formula, space group, system, theory, calculated band gap [eV]
tetragonal yttrium scandium arsenide (YScAs), No. 129, "(100) surface plane, 12.2 Å thick film", DFT-r2SCAN, 0.00
cubic V-Co-Os compound V4Co3Os, No. 229, -, DFT-HSE06, 0.00
rhombohedral Na2ZrCl6 (sodium zirconium chloride), No. 148, "freestanding sheet, 4-layer stack", MS-PBEl, 4.09
SrCaMgP2, -, "(110) film, about 8 Å thick (on the ordered crystal's own axes), with Cd for the outermost Ca", HISS, 1.81
orthorhombic Sc-Co-Ga compound ScCo2Ga3, No. 63, -, DFT-HSE06, 0.00
orthorhombic AuAsS, No. 29, -, optB88-vdW, 0.44
rhombohedral CsHSe, No. 160, "(11-20) surface plane, 14.0 Å thick film", DFT-HSE06, 3.66
tetragonal silver cadmium aluminum selenide (AgCd2AlSe4), No. 121, "(100) surface plane, 9.0 Å thick film", HISS, 2.28
tetragonal Ta-Nb-Au compound TaNbAu, No. 129, -, DFT-PBEsol, 0.00
hexagonal Sr-Mg-Al compound SrMgAl4, No. 191, -, r2SCAN+SOC, 0.00
monoclinic ordered ZrSe0.75Te1.25, No. 6, -, r2SCAN+SOC, 0.00
tetragonal ZrOTe, No. 129, -, r2SCAN+rVV10, 0.84